DFT results

tetragonal WMoCr (I4mm) was studied in r²SCAN, where its volume-normalized absorption cross section of a small nanosphere in water (400–700 nm) equals 9.2 μm²/μm³ and its volume-normalized absorption cross section of a small nanosphere in water (700–1350 nm) equals 4.0 μm²/μm³.
orthorhombic Cu3GeF8 (C222) was studied in r2SCAN+U, where its J_s equals 0.071 T and its P(E_F) equals -100 %.